Computed values

crystal	symmetry	case	method	result
orthorhombic Ti₅C₂N₃	Immm, No. 71	(001) plane strained biaxially by +3%, remaining dimensions unchanged	DFT-r2SCAN	average nearest-neighbor distance 2.151 Å; shortest Ti–neighbor distance in the first coordination shell 2.140 Å; longest center-to-vertex distance in the Ti coordination polyhedron 2.203 Å
tetragonal CaMnSb₂	P4/nmm, No. 129	+3% (001) biaxial strain	SevenNet-l3i5 (machine-learned potential)	ΔE vs. the undeformed cell 9.682 meV/atom; average in-plane stress (tensile positive) 2.003 GPa